Calculated properties

* Sc2PBr2Cl (space group No. 47): DFT-r2SCAN (remark: doubtful: it includes the strain energy of another functional's geometry) alloy formation enthalpy from the P4/mmm parent compounds Sc2PBr3 and Sc2PCl3 21.65 meV atom⁻¹